DFT results

baddeleyite-type HfO2, N_i, charge +2, spin 1/2, about C1 symmetry, nucleus: O with 1 N at 1.35 Å and 3 Hf at 2.21 to 2.43 Å, 1.35 Å from the atom with the most spin by PBEsol on HSE06 geometries → Fermi contact hyperfine coupling a_iso of ¹⁷O -7.50 MHz, anisotropic ¹⁷O hyperfine coupling constant b (A∥ = a + 2b) -26.3 MHz, ¹⁷O quadrupolar coupling constant CQ -10.6 MHz, Voronoi atomic spin population ρ 0.149 electrons